Calculated properties

| Compound | Space group | Case | Functional | Remark | Formation energy [eV] |
|---|---|---|---|---|---|
| trigonal Ge3C | No. 156 | neutral Ge vacancy defect (Vac(Ge)) (site 4 of 6), Ge-rich limit, 32-atom supercell | PET-OMAD-S (machine-learned potential) | - | 0.08 |
| GaP (gallium monophosphide) | - | neutral Ga vacancy defect (Vac(Ga)), P-rich limit, 32-atom supercell | PBE+D3(BJ) | - | 3.72 |
| trigonal InGa5N6 | No. 156 | neutral N vacancy defect (Vac(N)) (site 5 of 6), 48-atom supercell, elemental reference states | r2SCAN | - | 3.77 |
| anticotunnite disodium sulfide | - | neutral native Na interstitial (Na(i)), S-rich limit, 24-atom supercell | MACE-MPA-0 (machine-learned potential) | - | 2.70 |
| CdZnO2 | Pmn21 | neutral O interstitial, 32-atom cell, from the pure elements | r2SCAN+rVV10 | doubtful: it includes the strain energy of another functional's geometry | 1.26 |
| HfTiSi4 | F222 | neutral Hf vacancy, 36-atom cell, from the pure elements | r2SCAN | doubtful: it includes the strain energy of another functional's geometry | 4.07 |
| tetragonal Ga6PdLa | No. 123 | neutral Pd vacancy defect (Vac(Pd)), 32-atom supercell, elemental reference states | SevenNet-l3i5 (machine-learned potential) | - | 1.71 |
| La2Pd5Au5 | P-3m1 | neutral Au vacancy (8-fold site), 36-atom cell, from the pure elements | r2SCAN | doubtful: it includes the strain energy of another functional's geometry | 1.11 |
| Ga3AlO6 | Cm | neutral O interstitial, 30-atom cell, from the pure elements | SevenNet-0 (machine-learned potential) | - | 2.10 |
| rhombohedral GeSe | R3m | neutral Ge-on-Se antisite, 32-atom cell, Ge-rich | PBE | doubtful: it includes the strain energy of another functional's geometry | 1.35 |
| monoclinic MoW2Ge2Si4 | No. 8 | neutral Mo-on-Ge antisite defect (Mo(Ge)) (next to 3 Ge, 3 Mo, 2 Si and 2 W), 27-atom supercell, elemental reference states | PBE | doubtful: it includes the strain energy of another functional's geometry | 2.44 |
| MgZnO2 | P3m1 | neutral H interstitial, 36-atom cell, from the pure elements | LDA | doubtful: it includes the strain energy of another functional's geometry | 0.88 |
| CSi7 | Amm2 | neutral Si vacancy (site 5 of 5), 32-atom cell, C-rich | MACE-MPA-0 (machine-learned potential) | - | 1.27 |
| rhombohedral AlInN2 | No. 166 | neutral In vacancy defect (Vac(In)), biaxial ε∥ = -0.5%, (0001) plane in the ordered lattice's basis, cell size 28 atoms, μi at pure-element values | PBE+D3(BJ) | doubtful: it includes the strain energy of another functional's geometry | 3.27 |
| tetragonal TaScBa2O6 | No. 123 | neutral O vacancy defect (Vac(O)) (next to 2 Sc), 30-atom supercell, elemental reference states | LDA | doubtful: it includes the strain energy of another functional's geometry | 6.24 |
| monoclinic HfAl3 (hafnium trialuminide) | No. 12 | neutral Hf vacancy defect (Vac(Hf)), Al-rich limit, 32-atom supercell | PBEsol | - | 0.63 |